Calculated properties

* hexagonal SrKSiO$_3$F [P$\bar{6}$m2]: LDA electron effective mass m* 0.56 m₀